Calculated properties

With LAK on r2SCAN geometries, we obtain for an O atom (bonded to 2 In and 1 Ga at 1.83 to 2.14 Å) in underdense amorphous InGaZnO4 of density 4.75 g/cm³ (defect-free, melt-quenched sample 6) (remark: such values missed their lab check; a learned potential made the glass) a C_Q (e²qQ/h) of ¹⁷O of 5.12 MHz. With LAK on r2SCAN geometries, we obtain for an O atom (bonded to 2 In, 1 Ga and 1 Zn; 2.36 Å from the defect) at interstitial H (charge -1; as H on metal; nearest metals In at 1.8 Å, In at 2.1 Å, Zn at 2.2 Å, Zn at 2.8 Å and Ga at 3.0 Å) in amorphous In-Ga-Zn oxide (In:Ga:Zn = 4:1:1) (remark: such values missed their lab check; a learned potential made the glass; the structure isn't a minimum in HSE06; usually not the lowest form at this charge) a C_Q (e²qQ/h) of ¹⁷O of -1.92 MHz. Calculations on an O atom (bonded to 4 In at 2.10 to 2.42 Å) in In2O3 in the amorphous phase (defect-free, melt-quenched sample 4) with LAK on r2SCAN geometries (remark: such values missed their lab check; a learned potential made the glass) yield a C_Q (e²qQ/h) of ¹⁷O of 3.65 MHz. With r²SCAN, we obtain for an O atom (bonded to 1 In, 1 Ga and 2 Zn; 2.77 Å from the defect) at an O vacancy (charge 0; the missing O was bonded to 1 In and 3 Zn; nearest metals In at 1.6 Å, Zn at 1.8 Å, Zn at 2.3 Å, Zn at 2.4 Å and Ga at 3.6 Å) in a-In–Ga–Zn–O with cation ratio In:Ga:Zn = 1:1:2 (remark: such values missed their lab check; a learned potential made the glass) a C_Q (e²qQ/h) of ¹⁷O of 3.58 MHz and a ηQ of 0.20. With LAK on r2SCAN geometries, we obtain for an O atom (bonded to 1 Ga and 3 Zn; 3.80 Å from the defect) (the higher in coupling of 2 such) at interstitial H (charge +1; as a hydroxyl; nearest metals Ga at 2.4 Å, Zn at 2.5 Å, Zn at 2.5 Å, Zn at 2.6 Å and Zn at 2.8 Å) in a-Ga-Zn-O (cation ratio Ga:Zn = 1:2) (remark: such values missed their lab check; a learned potential made the glass; includes a lasting rearrangement of the glass; the sign means little, as η is near 1) a C_Q (e²qQ/h) of ¹⁷O of 3.34 MHz. With r²SCAN, we obtain for an O atom (bonded to 3 Ga at 1.83 to 2.04 Å) in a-Ga-Zn-O (cation ratio Ga:Zn = 2:1) (defect-free, melt-quenched sample 1) (remark: such values missed their lab check; a learned potential made the glass) a C_Q (e²qQ/h) of ¹⁷O of 5.57 MHz and a ηQ of 0.45. Calculations on an O atom (bonded to 3 Ga; 3.56 Å from the defect) at interstitial H (charge +1; as a hydroxyl; nearest metals Ga at 2.3 Å, Zn at 2.6 Å, Ga at 2.9 Å, In at 3.1 Å and Ga at 3.2 Å) in a-In–Ga–Zn–O with cation ratio In:Ga:Zn = 2:2:1 with r²SCAN (remark: such values missed their lab check; a learned potential made the glass; includes a lasting rearrangement of the glass) yield a C_Q (e²qQ/h) of ¹⁷O of 5.84 MHz and a ηQ of 0.34. With HSE06 on r2SCAN geometries, we obtain for an O atom (bonded to 1 In, 1 Ga and 2 Zn at 1.88 to 2.19 Å) in a-In–Ga–Zn–O with cation ratio In:Ga:Zn = 5:1:6 (defect-free, melt-quenched sample 2) (remark: such values missed their lab check; a learned potential made the glass; the sign means little, as η is near 1) a C_Q (e²qQ/h) of ¹⁷O of -2.98 MHz. Calculations on an O atom (bonded to 4 In; to 5 In without the defect; 2.78 Å from the defect) at an O vacancy (charge +2; the missing O was bonded to 3 In; nearest metals In at 2.3 Å, In at 2.4 Å, In at 2.5 Å, In at 2.8 Å and Ga at 3.7 Å) in a-In-Ga-O (cation ratio In:Ga = 3:1) with LAK on r2SCAN geometries (remark: such values missed their lab check; a learned potential made the glass; the sign means little, as η is near 1) yield a C_Q (e²qQ/h) of ¹⁷O of -3.12 MHz. Calculations on an O atom (bonded to 2 Ga and 1 Zn; to 1 Ga and 2 Zn without the defect; 2.45 Å from the defect) at interstitial H (charge -1; as H on metal; nearest metals Zn at 1.7 Å, Ga at 1.7 Å, Zn at 3.1 Å, Ga at 3.2 Å and Zn at 3.2 Å) in a-Ga-Zn-O (cation ratio Ga:Zn = 5:1) with r²SCAN (remark: such values missed their lab check; a learned potential made the glass; usually not the lowest form at this charge; includes a lasting rearrangement of the glass) yield a C_Q (e²qQ/h) of ¹⁷O of 4.75 MHz and a ηQ of 0.77. With LAK on r2SCAN geometries, we obtain for an O atom (bonded to 3 Zn; 2.95 Å from the defect) at interstitial H (charge -1; as a hydroxyl; nearest metals Zn at 2.3 Å, Zn at 2.3 Å, Zn at 2.4 Å, Zn at 2.5 Å and Zn at 2.7 Å) in amorphous In-Zn oxide (In:Zn = 1:3) (remark: such values missed their lab check; a learned potential made the glass; it may ionize in a larger cell; metals trap two of the electrons, and in HSE06 such forms are almost never as stable as charge +1; includes a lasting rearrangement of the glass) a C_Q (e²qQ/h) of ¹⁷O of 3.16 MHz. With LAK on r2SCAN geometries, we obtain for an O atom (bonded to 2 In and 2 Ga; 3.69 Å from the defect) at interstitial H (charge +1; as a hydroxyl; nearest metals Zn at 2.3 Å, Zn at 2.6 Å, Zn at 2.7 Å, In at 2.8 Å and In at 2.8 Å) in a-In–Ga–Zn–O with cation ratio In:Ga:Zn = 4:2:3 (remark: such values missed their lab check; a learned potential made the glass) a C_Q (e²qQ/h) of ¹⁷O of 2.31 MHz.